With PET-OMAD-S (machine-learned potential), we obtain for Nb$_{12}$Ta$_{3}$Mo in Amm2 a G$_{Hill}$ of 26.78 GPa, a Hill-averaged Young's modulus of 76.05 GPa, a highest zone-center phonon frequency of the computed cell of 217.3 cm-1, an enthalpy of mixing ΔH$_{mix}$ from the I4/mmm end members Nb$_{3}$Mo and Nb$_{3}$Ta of -2.879 meV atom⁻¹, a ν$_{VRH}$ of 0.420 and a longitudinal sound velocity v$_{l}$ (polycrystalline) of 4.306 km/s.
Calculations on Co4PtNi2 in R3m with MACE-MPA-0 (machine-learned potential) yield a G$_{Hill}$ of 100.9 GPa, a Hill-averaged Young's modulus of 259.6 GPa, an elastic modulus C$_{11}$ of 371.2 GPa, an elastic modulus C$_{12}$ of 139.2 GPa, an elastic modulus C$_{13}$ of 110.2 GPa and an elastic modulus C$_{33}$ of 358.3 GPa.
With MEAM (force field), we obtain for Pt2Ni5 in I4/mmm a G$_{Hill}$ of 70.98 GPa, a Hill-averaged Young's modulus of 191.1 GPa, an elastic modulus C$_{11}$ of 349.4 GPa, an elastic modulus C$_{12}$ of 133.4 GPa, an elastic modulus C$_{13}$ of 173.6 GPa and an elastic modulus C$_{33}$ of 226.8 GPa.
With DFT-PBEsol, we obtain for ZnCdSn$_{2}$Sb$_{4}$ in I$\bar{4}$ a G$_{Hill}$ of 20.48 GPa, a Hill-averaged Young's modulus of 53.36 GPa, a highest zone-center phonon frequency of the computed cell of 189.2 cm-1, an enthalpy of mixing ΔH$_{mix}$ from the I$\bar{4}$2d end members ZnSnSb$_{2}$ and CdSnSb$_{2}$ of 3.453 meV atom⁻¹, a ν$_{VRH}$ of 0.303 and a longitudinal sound velocity v$_{l}$ (polycrystalline) of 3.552 km/s.
Calculations on In$_{2}$AlNP$_{2}$ in Imm2 with MACE-MPA-0 (machine-learned potential) yield a G$_{Hill}$ of 30.18 GPa, a Hill-averaged Young's modulus of 81.19 GPa, a ν$_{VRH}$ of 0.345, a H$_{V}$ (empirical estimate) of 4.557 GPa, a longitudinal sound velocity v$_{l}$ (polycrystalline) of 5.251 km/s and a transverse elastic wave velocity in the polycrystal of 2.552 km/s.
With MACE-MPA-0 (machine-learned potential), we obtain for La$_{3}$Pt$_{3}$InGa$_{2}$ in Amm2 a G$_{Hill}$ of 35.48 GPa, a Hill-averaged Young's modulus of 93.93 GPa, a highest zone-center phonon frequency of the computed cell of 154.6 cm-1, a ν$_{VRH}$ of 0.324, a longitudinal sound velocity v$_{l}$ (polycrystalline) of 3.660 km/s and a transverse elastic wave velocity in the polycrystal of 1.869 km/s.
With SevenNet-0 (machine-learned potential), we obtain for MoPtNi$_{2}$ in I$\bar{4}$m2 (remark: doubtful: it relaxed to a cell whose proportions differ from the given one's by over 8%) a G$_{Hill}$ of 40.92 GPa, a Hill-averaged Young's modulus of 115.3 GPa, an elastic modulus C$_{11}$ of 235.8 GPa, an elastic modulus C$_{12}$ of 191.2 GPa, an elastic modulus C$_{13}$ of 200.7 GPa and an elastic modulus C$_{33}$ of 258.2 GPa.
Calculations on CuInCl$_{4}$ in I$\bar{4}$ with PET-OMAD-S (machine-learned potential) (remark: doubtful: it relaxed to a cell whose proportions differ from the given one's by over 8%) yield a G$_{Hill}$ of 4.78 GPa, a Hill-averaged Young's modulus of 10.81 GPa, an elastic modulus C$_{11}$ of 8.49 GPa, an elastic modulus C$_{12}$ of -0.27 GPa, an elastic modulus C$_{13}$ of 5.17 GPa and an elastic modulus C$_{33}$ of 14.87 GPa.
Calculations on NiMnCaP2 in #119 with MACE-MPA-0 (machine-learned potential) yield a G$_{Hill}$ of 60.57 GPa, a Hill-averaged Young's modulus of 146.9 GPa, an elastic modulus C$_{11}$ of 205.4 GPa, an elastic modulus C$_{12}$ of 34.00 GPa, an elastic modulus C$_{13}$ of 59.43 GPa and an elastic modulus C$_{33}$ of 91.59 GPa.
Calculations on Pd6BBi2 in Fm-3m with PET-OMAD-S (machine-learned potential) yield a G$_{Hill}$ of 20.24 GPa, a Hill-averaged Young's modulus of 57.84 GPa, an elastic modulus C$_{11}$ of 158.9 GPa, an elastic modulus C$_{12}$ of 124.3 GPa, an elastic modulus C$_{44}$ of 22.48 GPa and a ν$_{VRH}$ of 0.429.
Calculations on Na$_{3}$TeH in Pm$\bar{3}$m with hybrid DFT (HSE06) yield a G$_{Hill}$ of 19.28 GPa, a Hill-averaged Young's modulus of 46.23 GPa, an elastic modulus C$_{11}$ of 49.77 GPa, an elastic modulus C$_{12}$ of 13.49 GPa, an elastic modulus C$_{44}$ of 20.08 GPa and a ν$_{VRH}$ of 0.199.
With DFT (r2SCAN), we obtain for CaMgW$_{2}$O$_{8}$ in I$\bar{4}$ (remark: doubtful: the cell is unstable against strain in DFT) a G$_{Hill}$ of 17.80 GPa, a Hill-averaged Young's modulus of 50.23 GPa and a ν$_{VRH}$ of 0.411.
With MACE-MPA-0 (machine-learned potential), we obtain for Mg$_{2}$Ni$_{4}$C in I4$_{1}$/amd a G$_{Hill}$ of 64.98 GPa, a Hill-averaged Young's modulus of 166.5 GPa, an elastic modulus C$_{11}$ of 251.2 GPa, an elastic modulus C$_{12}$ of 82.07 GPa, an elastic modulus C$_{13}$ of 80.88 GPa and an elastic modulus C$_{33}$ of 169.4 GPa.
Calculations on Mg$_{2}$Sn$_{2}$GeO$_{8}$ in C2 with rigid-ion Morse (force field) yield a G$_{Hill}$ of 36.04 GPa, a Hill-averaged Young's modulus of 98.99 GPa, a highest zone-center phonon frequency of the computed cell of 813.5 cm-1, an enthalpy of mixing ΔH$_{mix}$ from the C2/m end members Mg$_{2}$Ge$_{3}$O$_{8}$ and Mg$_{2}$Sn$_{3}$O$_{8}$ of 19.16 meV atom⁻¹, a ν$_{VRH}$ of 0.373 and a longitudinal sound velocity v$_{l}$ (polycrystalline) of 5.829 km/s.
With DFT-PBEsol, we obtain for Rb$_{4}$Au$_{2}$O in C2/m a G$_{Hill}$ of 8.42 GPa, a Hill-averaged Young's modulus of 21.32 GPa, a ν$_{VRH}$ of 0.267, a longitudinal sound velocity v$_{l}$ (polycrystalline) of 2.175 km/s and a transverse elastic wave velocity in the polycrystal of 1.227 km/s.
Calculations on Hf$_{2}$CrN$_{3}$ in Immm with MACE-MPA-0 (machine-learned potential) yield a G$_{Hill}$ of 95.44 GPa, a Hill-averaged Young's modulus of 249.7 GPa, a ν$_{VRH}$ of 0.308, a longitudinal sound velocity v$_{l}$ (polycrystalline) of 5.451 km/s, a transverse elastic wave velocity in the polycrystal of 2.870 km/s and a Debye temperature from elastic wave velocities of 432.6 K.
With MACE-MPA-0 (machine-learned potential), we obtain for Nb$_{4}$Co$_{4}$SiGe$_{3}$ in P$\bar{4}$3m a G$_{Hill}$ of 80.22 GPa, a Hill-averaged Young's modulus of 211.7 GPa, a highest zone-center phonon frequency of the computed cell of 286.4 cm-1, an enthalpy of mixing ΔH$_{mix}$ from the F$\bar{4}$3m end members NbCoGe and NbCoSi of 3.040 meV atom⁻¹, a ν$_{VRH}$ of 0.320 and a longitudinal sound velocity v$_{l}$ (polycrystalline) of 6.328 km/s.
With SevenNet-0 (machine-learned potential), we obtain for BaNbRhO$_{6}$ in P312 a G$_{Hill}$ of 22.97 GPa, a Hill-averaged Young's modulus of 62.55 GPa, an elastic modulus C$_{11}$ of 130.1 GPa, an elastic modulus C$_{12}$ of 79.89 GPa, an elastic modulus C$_{13}$ of 53.17 GPa and an elastic modulus C$_{33}$ of 81.36 GPa.
Calculations on RbYTl$_{2}$I$_{6}$ in R3 with PET-MAD-S 1.6 (machine-learned potential) yield a G$_{Hill}$ of 2.12 GPa, a Hill-averaged Young's modulus of 5.96 GPa, an elastic modulus C$_{11}$ of 14.87 GPa, an elastic modulus C$_{12}$ of 12.56 GPa, an elastic modulus C$_{13}$ of 8.64 GPa and an elastic modulus C$_{33}$ of 10.49 GPa.
Calculations on W$_{5}$S$_{7}$Se$_{3}$ in Cm with PET-OMat-S+D3(BJ) (machine-learned potential) yield a G$_{Hill}$ of 37.77 GPa, a Hill-averaged Young's modulus of 93.11 GPa and a ν$_{VRH}$ of 0.232.
With DFT-PBEsol, we obtain for RbScTl2Cl6 in R3 a G$_{Hill}$ of 4.27 GPa, a Hill-averaged Young's modulus of 11.81 GPa, an elastic modulus C$_{11}$ of 28.30 GPa and an elastic modulus C$_{12}$ of 21.35 GPa.
With DFT-PBEsol, we obtain for InGaB$_{2}$As$_{4}$ in P1 (remark: doubtful: it relaxed to a cell whose proportions differ from the given one's by over 8%) a G$_{Hill}$ of 56.92 GPa, a Hill-averaged Young's modulus of 140.8 GPa, a ν$_{VRH}$ of 0.237, a H$_{V}$ (empirical estimate) of 8.595 GPa and a longitudinal sound velocity v$_{l}$ (polycrystalline) of 5.425 km/s.
Calculations on LiNbIrAl in F$\bar{4}$3m with DFT-PBEsol yield a G$_{Hill}$ of 98.87 GPa, a Hill-averaged Young's modulus of 250.8 GPa, an elastic modulus C$_{11}$ of 263.5 GPa, an elastic modulus C$_{12}$ of 139.2 GPa, an elastic modulus C$_{44}$ of 134.9 GPa and a ν$_{VRH}$ of 0.269.
Calculations on BaPtAl2 in Cmcm with PET-OMAD-S (machine-learned potential) yield a G$_{Hill}$ of 25.50 GPa, a Hill-averaged Young's modulus of 66.84 GPa, a ν$_{VRH}$ of 0.310, a longitudinal sound velocity v$_{l}$ (polycrystalline) of 3.707 km/s, a transverse elastic wave velocity in the polycrystal of 1.944 km/s and a Debye temperature from elastic wave velocities of 225.1 K.